Simulation summary

formula, case, theory, result
gaseous Cr(C8H13O3)3 (C8H13O3 has SMILES CC([O-])=CC(=O)OC(C)(C)C), "from the crystal, s.g. P21/c, 4 f.u./primitive cell, hypothetical packing copied from the Fe compound", r2SCAN on geometries relaxed in each spin, energy of the S = 1/2 state relative to the S = 3/2 state 109 kJ/mol
gaseous Mo(hfac)3, "derived from the crystal (space group P-3, 6 formula units per primitive cell)", r2SCAN on an unrelaxed geometry taken from a crystal, energy of the S = 1/2 state relative to the S = 3/2 state 46 kJ/mol; energy of the S = 5/2 state relative to the S = 3/2 state 291 kJ/mol